{"formula": "InTe", "sg": "Fm-3m", "case": "Si substituting for In, 1 in 16", "xc": "SOGGA", "average DOS within approximately ±0.4 eV of the Fermi level [states/eV per atom]": 0.410}
{"formula": "Rh2Ni3", "case": "(001) film, film thickness ~13 Å, {110}-oriented with respect to the parent cubic axes, Cu in place of the outermost Ni", "xc": "PBEsol+DMFT", "maximum dynamically screened moment of a d shell in the paramagnetic state [Bohr magnetons]": 0.245, "highest instantaneous on-site magnetic moment of the d electrons [Bohr magnetons]": 1.254, "mass enhancement factor": 1.516}